DFT results

crystal & symmetry & case & method & remark & min. optical phonon freq. at Γ (imag. as negative) [cm^-1] \\
\hline
tetragonal ZrCuGa$_2$ & P4/mmm & external pressure of 1.5 GPa & HSE & - & 96.81 \\
hexagonal close-packed elemental ruthenium & - & - & rev-vdW-DF2 & doubtful: the k-mesh, or the interpolation on it, may be too coarse & 195.8 \\